clean Si(001)-(2×1), reaction PH2C(CH3)3(g) → PHC(CH3)3* + H* (dissociative adsorption) at neighbouring atoms of two dimers in one row (bare Si and bare Si), surface supercell of 2.36 nm² / r²SCAN+rVV10 / d(P–Si) at the TS (bond formed) 2.26 angstrom / d(H–Si) at the TS (bond formed) 1.80 angstrom / TS bond length of the P–H bond that is cleaved 1.78 angstrom / lower bound on ν_imag at the transition state 892 cm⁻¹